Calculations on the neutral Al_Ga defect in rhombohedral Al₃GaN₂As₂ (R3m) (32-atom supercell) with PBEsol yield a density of states within about 0.4 eV of the Fermi level of 0.163 states/eV per atom.
With PBEsol, we obtain for hexagonal AlAg (P6̄m2) a density of states within about 0.2 eV of the Fermi level of 0.240 states/eV per atom and a mean Fermi velocity of 9.953 10⁵ m/s.
With PBE+D3(BJ), we obtain for the neutral V_Mg defect in orthorhombic Zn₂MgTe₃ (Pmm2) (24-atom supercell) (remark: doubtful: the moment doesn't fit the electron count, so bands are partly filled on this k-mesh) a net spin moment of the cell of 0.588 μB and a largest spin moment on one atom of 0.171 μB.
With PBEsol, we obtain for rhombohedral PdCo (R3̄m) a volume of 12.8 Å³ per atom.
With PBE+D3(BJ), we obtain for a (110)-oriented cubic CsI surface (Fm3̄m) (10.8 Å thick film) (remark: doubtful: it includes the strain energy of another functional's geometry) a surface energy of 0.21 J/m².
Calculations on a (001)-oriented MoSi2-type AlAu₂ surface (13.1 Å thick film) with LDA yield a density of states within about 0.2 eV of the Fermi level of 0.265 states/eV per atom.
With PBE+D3(BJ), we obtain for monoclinic Bi₂Sb₂Se₃STe₂ (Pm) a density of 6.910 g/cm³, a mean distance to the nearest neighbour of 2.851 Å, a lattice constant a of 7.195 Å, a lattice constant b of 4.139 Å, a lattice constant c of 9.870 Å and a β of the conventional cell of 104.2 °.
Calculations on the neutral V_Ni defect in rhombohedral NiRu (R3̄m) (32-atom supercell, Ni-rich conditions) with PBEsol yield a formation energy of 2.04 eV.